Computed values

Task: estimate the r²SCAN-D4/SMD//B3LYP-D4 result for Al–Sb oxidation by H2O2(aq) in AlSb modeled as the AlCl2(H2O)-SbH2 cluster (explicit solvation by 3 extra waters, 1 molar etchant, oxidation in more than one elementary step) (remark: this method missed its lab check; the change with temperature is unreliable; the metal has fewer neighbors than in many solids, so may react far more easily than its film; the metal may hold too few waters; ωB97M-V's barriers on metals are below measured ones).
Answer: log10(k_Eyring/s⁻¹) per bond at 80 °C with 1 mol/L etchant 9.4

Task: estimate the ωB97M-V/C-PCM//B3LYP-D4 result for the aqueous cleavage of the Si-O bond of Si(OH)3-OH by OH⁻ with N(CH3)4⁺ (microsolvated by 3 additional H2O, c(preassociated etchant) = 1 mol/L, associative path) (remark: this method missed its lab check; the change with temperature is unreliable).
Answer: decadic logarithm of the Eyring–Polanyi rate per bond in s⁻¹ at 80 °C with the pre-formed etchant complex at 1 mol dm⁻³ 5.6

Q: What does r²SCAN-D4/SMD//B3LYP-D4 give for acid attack by aqueous H3O⁺ on the silicon nitride model cluster Si(NH2)3-NH2 with hydrolysis of its Si–N bond (1 extra explicit H2O, etchant concentration 1 mol/L, stepwise via adduct) (remark: this method missed its lab check; the change with temperature is unreliable; with so few waters the barrier may be far off; ωB97M-V's Si-N barriers are far below those from measured etch rates)?
A: The log10(k_Eyring/s⁻¹) per bond at 80 °C with 1 mol/L etchant is 7.8 and the log10(k_Eyring/s⁻¹) per bond at 160 °C with 1 mol/L etchant is 9.1.

Task: estimate the ωB97M-V/C-PCM//B3LYP-D4 result for the aqueous cleavage of the Y-O bond of Y(OH)2(H2O)-OY(OH)2(H2O) (a cluster model of Y2O3) by HF2⁻ (3 further explicit waters, etchant at 1 mol/L, a path on which the metal first binds the new group) (remark: this method missed its lab check; the metal has fewer neighbors than in many solids, so may react far more easily than its film; the metal may hold too few waters; ωB97M-V's barriers on metals are below measured ones; forms with a further bridge, which can be much lower, were left out).
Answer: log10(k_Eyring/s⁻¹) per bond at 25 °C with 1 mol/L etchant 2.4